Simulation summary

the reaction CH3CH2CH2* → CH3CHCH2* + H* on Si-terminated C49-TiSi2(021) (axes a < c < b) was studied in optB88-vdW//rev-vdW-DF2 (remark: the same calculation in rev-vdW-DF2 missed its lab check), where its forward barrier Ea,fwd, referenced to the adsorbed reactant equals 1.54 eV. Within DFT-r2SCAN, 12.3 H atoms per nm² between two hcp Ru(0001) crystals (from bottom to top, no twist between close-packed directions) (remark: this method missed its lab check; an idealized interface) is found to have a work of separation at the weakest cut of 3.77 J/m2. star-C4 adsorbed on Al-terminated γ-TiAl(110) (star-C4: three bare carbon atoms around a fourth) was studied in r2SCAN+rVV10//rev-vdW-DF2 (remark: the same calculation in rev-vdW-DF2 missed its lab check; the slab's lower magnetic state isn't used), where its ΔE_form (ref. CH4(g) and H2(g)) equals 5.94 eV. An In atom (bonded to 6 O; 3.54 Å from the defect) at an O vacancy holding one H (charge -1; as H on metal; the missing O was bonded to 3 In; nearest metals In at 2.1 Å, In at 2.4 Å, In at 2.5 Å, In at 3.2 Å and In at 3.6 Å) in glassy In2O3 was studied in DFT-r2SCAN (remark: such values missed their lab check, which had only other elements; a learned potential made the glass; it may ionize in a larger cell; metals trap two of the electrons, and in HSE06 such forms are almost never as stable as charge +1; includes a lasting rearrangement of the glass), where its ¹¹⁵In NMR quadrupolar coupling parameter C_Q equals 101 MHz and its η (EFG) equals 0.37. Within HSE06 ΔSCF on r2SCAN geometries, an Y dopant on an Al site (YAl) in wurtzite aluminium nitride (space group P6_3mc) (charge 0, atom: N with 3 Al at 1.85 to 1.86 Å and 1 Y at 2.16 Å, 2.2 Å from the defect) (remark: such values missed their lab check) is found to have a binding-energy shift of the N 1s photoemission peak from its position in the defect-free material of -0.58 eV. Within HSE06 ΔSCF on r2SCAN geometries, the complex formed by a C dopant on an O site and a C dopant on an O site (CO–CO) in monoclinic gallium sesquioxide (charge -2, on the O site with 3 Ga at 1.84 to 1.94 Å, atom: C with 1 C at 1.58 Å and 3 Ga at 1.91 to 1.96 Å, part of the defect) (remark: such values missed their lab check) is found to have a C 1s core-level shift with respect to the carbon interstitial in the +4 charge state of -11.06 eV. Within transition-state theory on r2SCAN-D4//PBE0-D3(BJ), the gas-phase reaction BCl2(NEtMe) → BHCl2 + MeN=CHMe (remark: not checked against measurements) is found to have a log10 of the HPL rate constant k∞ in s⁻¹ at 200 °C of -12.7, a log10 of the HPL rate constant k∞ in s⁻¹ at 300 °C of -8.2 and a log10 of the HPL rate constant k∞ in s⁻¹ at 400 °C of -5.0. Within r2SCAN+rVV10, the band of the antisymmetric deformation of CH3 bonded to O (mixed with the antisymmetric deformation of CH3 bonded to C; 2 modes per cell) at the reacting site after the step O-H* + Hf(MeCp)2Me(OMe) → O-Hf(MeCp)2(OMe)* + CH4 on surface-hydroxylated α-Al2O3(0001) with bridge-bonded OH at an areal density of 15.3 nm⁻² (computational cell 1.4 nm² in area) (remark: not checked against measurements; the product may have lower forms) is found to have an IR intensity per cell with the field normal to the surface of 0.1 km/mol. The reaction AsH3(g) → AsH2* + H* (dissociative adsorption) at the two atoms of one dimer (bare Ge and bare Ge) on clean Ge0.875Sn0.125(001)-2×1, strained to the lattice of Ge (−1.9%) (2.56 nm² cell) was studied in rev-vdW-DF2//r2SCAN+rVV10 (remark: r2SCAN+rVV10 missed its lab check on barriers; one random arrangement of the alloy), where its activation energy from the adsorbed state equals 0.74 eV, its transition state energy with respect to the isolated reactants equals 0.15 eV and its Ea,rev equals 1.49 eV. An Al dopant on a Hf site (AlHf) in t-hafnium(IV) oxide was studied in r2SCAN with HSE06 band edges (remark: such peaks were too low in GaN; this method missed its lab check on levels), where its vertical emission energy for radiative electron capture by the 0 state equals 3.52 eV. Within DFT-HSE06, polar orthorhombic (Pca21) Hf0.25Zr0.75O2 with Gd on 12.5% of the cation sites and compensating vacancies on 3.12% of the O sites (unstressed, one Zr21Hf7Gd4O62 special quasi-random structure, single-domain, long axis labelled 1, positive 3 along the polarization relative to the fluorite parent phase) (remark: not checked against measurements; the polar phase is strongly distorted; a more distorted form of the stress-free polar phase is lower; linear only in small strains) is found to have a C11 of 285 GPa, a C22 of 384 GPa, a C33 of 381 GPa, a C23 of 123 GPa, a C13 of 80 GPa and a C12 of 97 GPa. Within DFT-r2SCAN, a Zn atom (bonded to 4 O; 3.30 Å from the defect) at an O vacancy (charge +2; the missing O was bonded to 1 In and 3 Zn; nearest metals Zn at 2.2 Å, Zn at 2.6 Å, In at 2.7 Å, Zn at 2.7 Å and Zn at 3.3 Å) in In-Ga-Zn oxide (amorphous, 3:1:1 metal atomic ratio) (remark: not checked against measurements; a learned potential made the glass; without the cell's charged background, about 0.2 eV higher per unit of positive charge; with the core hole its sign may differ) is found to have a Zn 1s BE shift (initial state only) vs. mean Zn BE of the defect-free film of 0.03 eV and an initial-state chemical shift of the Zn 1s XPS binding energy from the same atom's defect-free value of 0.05 eV. An O atom (bonded to 1 In, 1 Ga and 1 Zn at 1.85 to 2.05 Å) in In-Ga-Zn oxide (amorphous, 2:1:1 metal atomic ratio) (defect-free, melt-quenched sample 7) was studied in LAK on r2SCAN geometries (remark: such values missed their lab check; a learned potential made the glass; the sign means little, as η is near 1), where its oxygen-17 quadrupolar coupling C_Q equals 3.37 MHz. Gd- and Ta-codoped o-Hf0.5Zr0.5O2 (Pca2₁), Gd at 12.5% and Ta at 12.5% of the cation sublattice (unstressed, one Hf12Zr12Gd4Ta4O64 special quasi-random structure, single-domain, long axis labelled 1, positive 3 along the polarization relative to the fluorite parent phase) was studied in DFT-PBEsol (remark: not checked against measurements), where its C44 equals 81 GPa, its C55 equals 78 GPa and its C66 equals 117 GPa. Ge–Si bond cleavage in GeH2(OH)-SiH3 (a cluster model of SiGe) by F⁻ in aqueous solution (with 3 extra explicit water molecules and 1 M etchant, via an associative route) was studied in r2SCAN-D4/SMD//B3LYP-D4 (remark: this method missed its lab check; no saddle was found, so a constrained structure stands in for it; in ωB97M-V/SMD it lies below a neighboring minimum, so is no barrier from that side), where its TS3 free energy referenced to the free reactants (Ge-O bond making, 25 °C) equals 126.2 kJ/mol. Within r2SCAN+rVV10, the reaction [C6H6N]* + Mo(C6H6)2 → [C6H6N]Mo(C6H6)* + C6H6 at a full inhibitor layer of aniline (bound by aniline → C6H6N* + ½ H2; 4.5 per nm²), less one molecule per cell, on bare TiN(100) surface (1.78 nm² of surface per supercell) (remark: an unconfirmed saddle; other bonds change too) is found to have a Bader partial charge on the reacting N atom in the transition-state structure of -1.24 e and a Bader partial charge on the reacting Mo atom in the transition-state structure of 1.33 e. Within DFT (LDA), wurtzite Ga0.75Sc0.25N with La on 16.7% of the cation sites (stress-free, one quasi-random Ga28Sc12La8N48 cell, lowest unconstrained path found for polarization reversal in 48 formula units) (remark: not checked against measurements) is found to have a ferroelectric switching barrier of 35.4 meV per formula unit. Within DFT-HSE06, interstitial O in HfZrO4 (space group Pc) (an ordered alloy, in its lowest form at each charge) (remark: not checked against measurements) is found to have a relaxation volume in charge state 0 of 6.5 Å^3, a rate of change of formation energy with (001) in-plane biaxial tensile strain at charge 0 of -39 meV/% and a dE_f/dε (uniaxial stress ∥ [100], tensile ε > 0, q = 0) of -19 meV/%. An ordered monolayer of the thiol C4H10S (R-SH → RS* + H*, R = butyl, H* on a surface anion) on bare rutile SnO2(110) (Γ = 3.11 molecules nm⁻², 2/cell) was studied in rev-vdW-DF2 (remark: this kind of calculation missed its lab check; sensitive to the slab's thickness), where its height of the monolayer's topmost atom above that of the uncoated surface, excluding hydrogen atoms equals 4.2 Å. The reaction O-MoOCl3* + H2O → O-MoOCl2(OH)* + HCl (co-reactant's ligand exchange; following O-H* + MoOCl4 → O-MoOCl3* + HCl; the grafted Mo is bonded to one O of the surface) on α-cristobalite SiO2(101) surface with a single-silanol density of 4.9 nm⁻² (slab model with a 1.63 nm² lateral cell) was studied in ωB97M-V//r2SCAN+rVV10 with a CCSD(T) cluster correction (remark: not checked against measurements), where its adsorption energy prior to reaction, negative for binding equals -0.90 eV, its energy of the separated products relative to the separated reactants equals 0.32 eV, its E_rxn with the gaseous product still adsorbed, relative to the separated reactants equals -0.13 eV and its E_des of the gaseous product equals 0.45 eV. Within RPBE on rescaled PBEsol geometries, a freestanding [100]-oriented nanowire, 0.86 nm in diameter, of platinum (space group Fm-3m) (15 atoms in one repeat length) (remark: not checked against measurements) is found to have an energy ΔE above the bulk crystalline phase (T = 0 K) of 0.796 eV atom⁻¹ and an excess energy normalized by the nominal surface area at 0 K of 1.75 J/m2. Within PBEsol on HSE06 geometries, the model's 11 Si atoms bonded to three N and one O in the amorphous Si2N2O in a stack of (001)Si/Si2N2O structure (remark: atoms' shifts narrowly missed their lab check; one small model of the interface; the frozen core made Si's shifts 12% too large in test molecules; includes this model's interface dipole) is found to have an average initial-state binding-energy shift ΔEB of the Si 2p level from its mean in the silicon interior of 1.19 eV, a lowest initial-state Si 2p BE shift with respect to the average line position in the Si interior of 0.66 eV and a max initial-state ΔEB(Si 2p) relative to the mean EB inside the Si of 1.83 eV. Within r2SCAN-D4/SMD//B3LYP-D4 with 12 explicit outer waters, the displacement of 2 H2O from aqueous [Ru(H2O)6]³⁺ by one C6H4NO2⁻ anion to form [Ru(C6H4NO2)(H2O)4]²⁺ (ligand, in any protonation state: picolinate) (remark: the same calculation in ωB97M-V/SMD missed its lab check; the method's mean absolute error on like measurements is 1.9 log units) is found to have a log10 of the complex formation constant at 25 °C of 17.3. Within transition-state theory on ωB97M-V//r2SCAN+rVV10, the reaction [C6H5S]* + Ru(tmm)(CO)3 → [C6H5S]Ru(tmm)(CO)2* + CO (Ru(tmm)(CO)3 = tricarbonyl(trimethylenemethane)ruthenium) at a full inhibitor layer of benzenethiol (bound by PhSH + NH2* → C6H5S* + NH3; 3.4 per nm²), less one molecule per cell, on amorphous Si3N4 with 4.3 NH2 and 4.3 NH per nm² (1.16 nm² cell, gas at 10 Pa) (remark: not checked against measurements; its edge-sharing tetrahedra may be unusually reactive; no saddle was found; one patch of a glass that a learned potential made; the products lie above the transition state; the slab has a lower form; with estimated vibrations) is found to have a lg of the reactive collision probability at the surface at 250 °C of -16.4.